Computed values

[GGA-PBEsol] Mg2Sc2Pd [I4/mmm], (110) surface, 4.6 Å film: work function = 3.34 eV
[HSE03] SnFe3, (10-10) film, around 9 angstroms thick, outermost tin swapped out for lead (remark: doubtful): work function = 4.26 eV
[r²SCAN] RuWTaTi [P4mm, #99], (110) slab, 17.7 Å slab: work function = 4.59 eV
[LDA] Ag3O4 (silver(II,III) oxide), (010) film, around 9 angstroms thick, outermost oxygen swapped out for carbon: work function = 4.71 eV
[LDA] TiPd7Cu4 [P-3m1], (10-10) surface, 11.1 Å film (remark: doubtful: the cell's symmetry or starting geometry may have kept it from a lower structure): work function = 5.05 eV
[HISS] CaNi2Ga [P63/mmc], (10-10) surface, 7.1 Å film: work function = 3.29 eV
[GGA-PBEsol] ScLa2Ge2, (100) film, ≈8-Å-thick layer, indices in the ordered crystal's lattice basis: work function = 2.63 eV
[vdW-DF2] CoIn2, (101) film, about 8 Å thick: work function = 4.25 eV
[HSE] CuPt2, (001) film, around 11 angstroms thick, outermost platinum swapped out for nickel: work function = 3.84 eV
[HSEsol] Al6Ta, (101) film, ~8 Å thick ({771} of the parent cubic lattice), outermost Al replaced by Ga: work function = 4.12 eV
[r²SCAN] MoNb2Ti4 [P-1, #2], (001) slab, 6.0 Å slab: work function = 3.89 eV
[HSE] Cu2ZrS3, As substituting for S (next to 2 Cu and 2 Zr) in a sheet, 1 in 18 (remark: doubtful): work function = 6.09 eV
[r²SCAN] BiSn2AgNi3 [Cm, #8], (010) slab, 10.4 Å slab: work function = 4.47 eV
[r²SCAN+SOC] PtRh4 [I4/m, #87], (110) slab, 8.5 Å slab: work function = 4.67 eV
[vdW-DF2] Na3Bi (sodium bismuthide) [P-3c1, #165], (0001) slab, 14.4 Å slab: work function = 3.18 eV
[r²SCAN] CoPt2Ni4, (100) film, about 8 Å thick (on the ordered crystal's own axes), with Au for the outermost Pt (remark: doubtful: the cell isn't fully relaxed): work function = 4.86 eV
[LDA] MoNi2Zn [P4/mmm], (110) surface, 11.1 Å film: work function = 4.74 eV
[GGA-PBEsol] Al4Cu2Ag [I4mm, #107], (100) slab, 4.1 Å slab (remark: doubtful: the cell's symmetry or starting geometry may have kept it from a lower structure): work function = 4.31 eV
[r²SCAN+rVV10] Cu5Co2 [C2/m, #12], (100) slab, 8.2 Å slab: work function = 4.70 eV
[r²SCAN] NiPt4Co [P4/mmm, #123], (110) slab, 3.8 Å slab: work function = 5.47 eV
[TASK] Ti2WCu [P4/mmm], (110) surface, 8.9 Å film: work function = 4.14 eV
[r²SCAN] InZr5 [Cmmm, #65], (010) slab, 6.8 Å slab: work function = 3.84 eV
[LDA] SnPtMg [P-62m, #189], (10-10) slab, 17.2 Å slab: work function = 4.67 eV
[GGA-PBEsol] Mn2TaGe [Fm-3m, #225], (110) slab, 8.3 Å slab: work function = 4.55 eV
[GGA-PBEsol] CuAl2-type NiTa2, (100) slab, 6.2 Å slab: work function = 3.77 eV
[HSE12] Y5SiSe5 [C2/m], (100) surface, 6.1 Å film: work function = 3.46 eV
[HSE] W4Ti [I4/m, #87], (101) slab, 8.6 Å slab: work function = 3.93 eV
[r²SCAN] MoSi2 (molybdenum disilicide), (101) film, around 12 angstroms thick, outermost silicon swapped out for germanium: work function = 4.96 eV
[HSE] SbSe2, sheet: work function = 5.49 eV
[r²SCAN] Sc2SeS [R3m, #160], (11-20) slab, 5.5 Å slab: work function = 3.25 eV
[r²SCAN] SrRh2As2 [I4/mmm], (100) surface, 4.0 Å film: work function = 4.55 eV
[BEEF-vdW] Cu5Ta, (101) film, t_film ≈ 10 Å, surface ∥ parent {301}_tet: work function = 4.66 eV